BaNbO<sub>2</sub>N (Pmc2<sub>1</sub>, orthorhombic) was studied in r²SCAN, where its high-frequency dielectric constant equals 5.98. CsZnPO4 (Pna21) was studied in HSE, where its high-frequency dielectric constant equals 2.49, its frequency of the lowest-lying optic mode at the zone centre equals -17 cm-1 and its highest Γ-point phonon frequency including LO–TO splitting equals 1180 cm-1. cubic perovskite barium lithium fluoride was studied in r²SCAN, where its high-frequency dielectric constant equals 2.50, its frequency of the lowest-lying optic mode at the zone centre equals 138 cm-1 and its highest Γ-point phonon frequency including LO–TO splitting equals 501 cm-1. Within r²SCAN, Zr<sub>2</sub>TiGeO<sub>8</sub> (Cmmm, orthorhombic) is found to have a high-frequency dielectric constant of 5.18, a frequency of the lowest-lying optical mode of -102 cm-1, a highest Γ-point phonon frequency including LO–TO splitting of 809 cm-1, a largest principal refractive index of 2.36 and a largest principal value of Z*(Zr) of 6.14 e. Within HSE, LiIn(CO<sub>3</sub>)<sub>2</sub> (R-3, rhombohedral) is found to have a high-frequency dielectric constant of 2.85, a frequency of the lowest-lying optic mode at the zone centre of 161 cm-1 and a highest Γ-point phonon frequency including LO–TO splitting of 1625 cm-1. Within r²SCAN, In<sub>2</sub>AlF<sub>9</sub> (P321, trigonal) is found to have a high-frequency dielectric constant of 1.98, a frequency of the lowest-lying optic mode at the zone centre of 32 cm-1, a highest Γ-point phonon frequency including LO–TO splitting of 722 cm-1 and an average frequency of the IR-active modes of 126 cm-1. Within r²SCAN, caesium hexafluorozirconate (P-3m1, trigonal) is found to have a high-frequency dielectric constant of 2.25, a frequency of the lowest-lying optical mode of 57 cm-1, a highest Γ-point phonon frequency including LO–TO splitting of 568 cm-1, a largest principal refractive index of 1.51 and a largest principal value of Z*(Zr) of 4.57 e. Within r²SCAN, Cs<sub>2</sub>Hf(BO<sub>3</sub>)<sub>2</sub> (R-3m, rhombohedral) is found to have a high-frequency dielectric constant of 3.14. Within r²SCAN, KHgScS<sub>3</sub> (P2<sub>1</sub>/m, monoclinic) is found to have a high-frequency dielectric constant of 5.38. Cs<sub>2</sub>ZrSeCl<sub>4</sub> (P4mm, tetragonal) was studied in r²SCAN, where its high-frequency dielectric constant equals 3.27, its frequency of the lowest-lying optical mode equals 36 cm-1, its highest Γ-point phonon frequency including LO–TO splitting equals 307 cm-1, its largest principal refractive index equals 2.11 and its largest principal value of Z*(Zr) equals 9.25 e. Within r²SCAN, Te<sub>7</sub>O<sub>12</sub>F<sub>4</sub> (C2/c, monoclinic) is found to have a high-frequency dielectric constant of 4.23. Mg<sub>3</sub>B<sub>2</sub>C<sub>4</sub>N<sub>4</sub> (C2/m, monoclinic) was studied in r²SCAN, where its high-frequency dielectric constant equals 6.00. hexagonal perovskite Ba<sub>5</sub>Ta<sub>4</sub>O<sub>15</sub> was studied in r²SCAN, where its high-frequency dielectric constant equals 4.39, its frequency of the lowest-lying optic mode at the zone centre equals 66 cm-1, its highest Γ-point phonon frequency including LO–TO splitting equals 867 cm-1 and its average frequency of the IR-active modes equals 113 cm-1. sodium metaborate (P2<sub>1</sub>/c, monoclinic) was studied in r²SCAN, where its high-frequency dielectric constant equals 2.15, its frequency of the lowest-lying optical mode equals 28 cm-1, its highest Γ-point phonon frequency including LO–TO splitting equals 1559 cm-1 and its polar coupling factor 1/ε(∞) − 1/ε(0) equals 0.216. wurtzite-kesterite copper zinc silicon selenide was studied in r²SCAN, where its high-frequency dielectric constant equals 8.05. Sr2NF (I41/amd) was studied in r²SCAN, where its high-frequency dielectric constant equals 4.54, its frequency of the lowest-lying optic mode at the zone centre equals 99 cm-1, its highest Γ-point phonon frequency including LO–TO splitting equals 494 cm-1 and its average frequency of the IR-active modes equals 159 cm-1. Within HSE, Na2BaMg(PO4)2 (P-3m1) is found to have a high-frequency dielectric constant of 2.61, a frequency of the lowest-lying optic mode at the zone centre of -105 cm-1 and a highest Γ-point phonon frequency including LO–TO splitting of 1170 cm-1. Within r²SCAN, LiSnBr<sub>3</sub> (R3c, rhombohedral) is found to have a high-frequency dielectric constant of 4.36. KCuSe (P6<sub>3</sub>/mmc, hexagonal) was studied in r²SCAN, where its high-frequency dielectric constant equals 6.56, its frequency of the lowest-lying optic mode at the zone centre equals 51 cm-1 and its highest Γ-point phonon frequency including LO–TO splitting equals 211 cm-1. PbGeBr<sub>2</sub>Cl<sub>2</sub> (P1, triclinic) was studied in r²SCAN, where its high-frequency dielectric constant equals 4.46. Within r²SCAN, ZnIBr<sub>2</sub>Cl (C2/c, monoclinic) is found to have a high-frequency dielectric constant of 3.93. Within r²SCAN, calcium metaborate (Pbcn, orthorhombic) is found to have a high-frequency dielectric constant of 2.73, a frequency of the lowest-lying optic mode at the zone centre of 75 cm-1 and a highest Γ-point phonon frequency including LO–TO splitting of 1604 cm-1. Within r²SCAN, MgTlAs (F-43m, cubic) is found to have a high-frequency dielectric constant of 44.52. TlScSe<sub>2</sub> (R-3m, rhombohedral) was studied in r²SCAN, where its high-frequency dielectric constant equals 8.95. Within r²SCAN, RbHgScTe<sub>3</sub> (Cmcm, orthorhombic) is found to have a high-frequency dielectric constant of 7.92, a frequency of the lowest-lying optical mode of 28 cm-1, a highest Γ-point phonon frequency including LO–TO splitting of 224 cm-1, a largest principal refractive index of 3.12 and a largest principal value of Z*(Sc) of 5.10 e. Within r²SCAN, RbScTe<sub>4</sub> (P4/nbm, tetragonal) is found to have a high-frequency dielectric constant of 11.00. Within r²SCAN, Ca8Si19O40F12 (P2) is found to have a high-frequency dielectric constant of 2.34, a frequency of the lowest-lying optic mode at the zone centre of 30 cm-1 and a highest Γ-point phonon frequency including LO–TO splitting of 1229 cm-1. Within r²SCAN, NaBe<sub>4</sub>AlP<sub>4</sub> (I-4m2, tetragonal) is found to have a high-frequency dielectric constant of 7.89. lithium silicofluoride (P-31m, trigonal) was studied in r²SCAN, where its high-frequency dielectric constant equals 2.00, its frequency of the lowest-lying optical mode equals 166 cm-1, its highest Γ-point phonon frequency including LO–TO splitting equals 843 cm-1 and its polar coupling factor 1/ε(∞) − 1/ε(0) equals 0.354. 2H-tungsten sulfide selenide was studied in r²SCAN, where its high-frequency dielectric constant equals 10.61, its frequency of the lowest-lying optic mode at the zone centre equals 16 cm-1, its highest Γ-point phonon frequency including LO–TO splitting equals 419 cm-1 and its polar coupling factor 1/ε(∞) − 1/ε(0) equals 0.0008. Within r²SCAN, Na<sub>3</sub>Sc(BO<sub>3</sub>)<sub>2</sub> (Pnnm, orthorhombic) is found to have a high-frequency dielectric constant of 2.78, a frequency of the lowest-lying optic mode at the zone centre of -132 cm-1 and a highest Γ-point phonon frequency including LO–TO splitting of 1418 cm-1. Within r²SCAN, scandium trichloride (R-3, rhombohedral) is found to have a high-frequency dielectric constant of 3.27.